previously adsorbate-free (110) face of rutile-structure SnO2 loaded with 2.3 HBr per square nanometer, 1.29 nm² slab cell | r2SCAN+rVV10 (remark: from a provisional projection; sensitive to the slab's thickness) | average Sn-O back-bond ICOHP before surface modification (bonds that stay intact, surface Sn that receives 1 added Br) -5.00 eV | bond-averaged ICOHP for intact back bonds from surface Sn with 1 added Br to neighboring O, after modification -4.33 eV